DFT results

Compound; Symmetry; Case; Method; Result
Ga2TeSe; P-3m1; +1.2% biaxial strain in the (0001) plane; PBE+D3(BJ); strain normal to the (0001) plane -0.695 %
MoZrS4; -; two-dimensional crystal; DFT-PBEsol; "mean distance to the nearest neighbour 2.454 Å; height between the outermost atoms 3.303 Å; lattice constant a 3.357 Å; lattice constant b 11.68 Å; mean distance from the Mo site to its 6 nearest neighbours 2.453 Å"